We ran r2SCAN with the coupling to phonons on Cs6RbS [C2/c] and found that its γ (r2SCAN) is 16.30 mJ/(mol K²).